First-principles data

PET-MAD-S 1.6+D3(BJ) (machine-learned potential) run on Ag2 Cd1 Pb1 S4 (I-42m) finished: energy of formation = -0.36 eV/atom
PET-OMat-S (machine-learned potential) run on ordered Sc2Hf0.5Ti0.5Ir3 (C2/m), ε_biax = +0.5% in the (100) plane finished: energy relative to the unstrained cell = 0.724 meV/atom, mean in-plane stress, positive in tension = 1.361 GPa
PET-OMAD-S (machine-learned potential) run on Mo3 Ta2 Ti1 (P4/mmm) finished: shear modulus (Hill average) = 36.72 GPa, Young's modulus (Hill average) = 103.6 GPa, elastic constant C11 = 276.3 GPa, elastic constant C12 = 152.7 GPa, elastic constant C13 = 152.4 GPa, elastic constant C33 = 273.7 GPa
HSE06 run on W1 Zr4 (P-1) finished: density of states within about 0.4 eV of the Fermi level = 0.924 states/eV per atom
BEEF-vdW run on SnPbCdO2Cl2 (Cm) (remark: doubtful) finished: hole mass (harmonic mean over directions) = 2.385 m_e
r²SCAN run on Ba2 O5 Sc2 (P4/mmm) finished: calculated band gap = 1.91 eV
PET-MAD-S 1.6 (machine-learned potential) run on Mg1 O6 Sr5 (C2/m) finished: lowest optical phonon at the zone centre (negative if imaginary) = -88.88 cm⁻¹
HSE06+D3(BJ) run on Br4 O4 Sc3 V1 (Fmm2), under an applied pressure of 1.5 GPa finished: volume = 18.4 Å³/atom
HSE06 run on Na2 Te4 Ti1 Tl2 (C222) finished: volume = 43.2 Å³/atom
HSE06 run on Co1 Cu1 In2 (Imm2) (remark: doubtful: the cell isn't fully relaxed) finished: density of states within about 0.2 eV of the Fermi level = 0.228 states/eV per atom, spin polarisation near the Fermi level = -2.48 %, largest spin moment on one atom = 1.969 μB
PBEsol run on beta-HfMo2O8 (C2/c), +2% biaxial strain in the (001) plane, other dimensions held (remark: without LO-TO splitting) finished: top optical phonon = 1003 cm-1
HSE06 run on ordered HfTa0.5Nb0.5C2 (I4/mmm) finished: density of states within about 0.2 eV of the Fermi level = 0.227 states/eV per atom
HSE06+D3(BJ) run on Hf2 S2 Se4 Zr1 (P3m1) finished: calculated band gap = 1.14 eV
HSE06 run on Gd1 Na1 Se2 (R-3m), ε_biax = -1.6% in the (0001) plane finished: net moment = 1.75 μB/atom
PBEsol run on ordered Ga0.25Al0.75P0.25Sb0.75 (Cm) finished: longitudinal speed of sound in a polycrystal = 4.900 km/s, transverse speed of sound in a polycrystal = 2.761 km/s, elastic Debye temperature = 306.3 K
PET-OMat-S (machine-learned potential) run on Nb4Pt (Fmmm) finished: shear modulus (Hill average) = 51.10 GPa, Young's modulus (Hill average) = 140.3 GPa, Poisson's ratio (Hill average) = 0.373, longitudinal speed of sound in a polycrystal = 4.873 km/s, transverse speed of sound in a polycrystal = 2.192 km/s, elastic Debye temperature = 282.4 K
SCAN+rVV10 run on ordered Mg0.75Zn0.25O (Cmmm), ε_biax = -1% in the (001) plane finished: energy relative to the unstrained cell = 2.469 meV/atom, mean in-plane stress, positive in tension = -4.245 GPa
r²SCAN run on Cu1 Mo3 (P2/m), keeping the Mo3Ag lattice finished: mean distance to the nearest neighbour = 2.657 Å, mean distance from the Cu site to its 14 nearest neighbours = 2.928 Å
PBEsol run on Ba1 La2 Mg3 (P4/mmm), uniaxial strain ∥ [110]: -3% finished: density of states within about 0.2 eV of the Fermi level = 0.924 states/eV per atom, energy relative to the unstrained cell = 4.085 meV/atom, uniaxial stress, positive in tension = -1.360 GPa
SevenNet-0 (machine-learned potential) run on palladium monogermanide (PdGe) (P213), keeping the NiGe lattice finished: lowest optical phonon at the zone centre (negative if imaginary) = 81.79 cm⁻¹
r²SCAN run on Al2 Cd3 Te6 (R3) (remark: without LO-TO splitting) finished: top optical phonon = 305 cm-1
PBEsol run on Ac1 Cl1 S1 (F-43m), ε_biax = -0.5% in the (111) plane finished: static permittivity = 12.1
GAM run on Ba2 Bi1 In1 S5 (Cmc21) finished: calculated smallest direct gap = 2.048 eV
r²SCAN run on Ge1 Li1 Zn1 (F-43m) finished: density = 4.969 g/cm³, mean distance to the nearest neighbour = 2.506 Å, lattice constant a = 5.787 Å, mean distance from the Li site to its 8 nearest neighbours = 2.506 Å
r²SCAN run on aluminium vanadate (AlVO4) (C2/m) (remark: doubtful) finished: mean electron mass = 3.09 m_e
LDA run on Sc1 Sn1 Te1 (P4/nmm) finished: bulk modulus = 72 GPa
r2SCAN+SOC run on Cd2 N2 Zr1 (P-3m1) finished: volume = 14.8 Å³/atom
PBE0 run on ordered SnS0.5Te0.5 (Cm) finished: volume = 29.3 Å³/atom
PBEsol run on Be1 Cu2 Ge1 S4 (I-42m) finished: volume = 16.8 Å³/atom
rVV10 run on Au1 Bi1 O8 W2 (P-1) (remark: doubtful: it includes the strain energy of another functional's geometry) finished: energy of formation = -1.81 eV/atom
r²SCAN run on ordered HgS0.5Se0.5 (P-4m2) finished: energy of formation = -0.24 eV/atom
PBEsol run on Ba1 F6 V1 (R-3m) finished: energy of formation = -3.32 eV/atom